First-principles data

According to r2SCAN, ZrMnAl (Cmcm) has a density of 5.53 g/cm³, an energy above competing phases of -27 meV/atom, a cohesive energy of 4.62 eV/atom and a states at Fermi level of 0.47 per eV per atom. According to r2SCAN, Ga16Y7Sb (No. 8) has a density of 6.04 g/cm³, an energy above competing phases of 94 meV/atom, a cohesive energy of 3.81 eV/atom and a states at Fermi level of 0.31 per eV per atom. According to r2SCAN, Al2PbS3 (No. 164) has a density of 4.25 g/cm³, a cohesive energy of 4.13 eV/atom and a states at Fermi level of 0.06 per eV per atom. At the r2SCAN level, Ta4Ag3LiO12 (No. 6) shows a density of 8.68 g/cm³, an energy above competing phases of 17 meV/atom and a cohesive energy of 6.20 eV/atom. According to r2SCAN, CuLaSi (No. 194) has a density of 5.93 g/cm³, an energy above competing phases of -41 meV/atom, a cohesive energy of 4.83 eV/atom and a states at Fermi level of 0.29 per eV per atom. According to r²SCAN+rVV10, Bi4TeS5 (No. 10) has a density of 6.77 g/cm³, an energy above competing phases of 83 meV/atom and a cohesive energy of 3.15 eV/atom. According to r2SCAN, HfOS (No. 198) has a density of 8.21 g/cm³, an energy above competing phases of -4 meV/atom and a cohesive energy of 6.86 eV/atom. At the HSEsol level, Zn14Cd7Mg13SiSe35 (No. 1) shows a density of 4.59 g/cm³. According to r²SCAN+rVV10, Zr3TiIn4Si6Te2 (Amm2) has a density of 6.15 g/cm³, an energy above competing phases of 39 meV/atom, a cohesive energy of 4.77 eV/atom and a states at Fermi level of 0.28 per eV per atom. According to r2SCAN, Na2LiTi3C3 (Cmcm) has a density of 2.52 g/cm³, an energy above competing phases of 790 meV/atom and a cohesive energy of 4.38 eV/atom. According to r2SCAN, Ga3Zr6Si (No. 38) has a density of 6.63 g/cm³, an energy above competing phases of -1 meV/atom, a cohesive energy of 5.44 eV/atom and a states at Fermi level of 0.65 per eV per atom. According to r2SCAN, Y17Ga6CmO36 (Cm) has a density of 5.72 g/cm³, an energy above competing phases of 3 meV/atom and a cohesive energy of 6.65 eV/atom. At the r²SCAN+rVV10 level, VCu2CsS4 (No. 40) shows a density of 3.91 g/cm³, an energy above competing phases of -27 meV/atom and a cohesive energy of 4.29 eV/atom. At the r2SCAN level, Hf2Zr2C3Bi2 (P-3m1) shows a density of 9.97 g/cm³, a cohesive energy of 6.60 eV/atom and a states at Fermi level of 0.16 per eV per atom. At the r²SCAN+rVV10 level, Pb7SnTe8 (P-1) shows a density of 7.94 g/cm³, an energy above competing phases of 2 meV/atom and a cohesive energy of 3.29 eV/atom. At the LDA level, 4H-GaAs shows a density of 5.47 g/cm³. In the lab, GaAs (zincblende, F-43m) shows a density of 5.31 g/cm³ (300 K).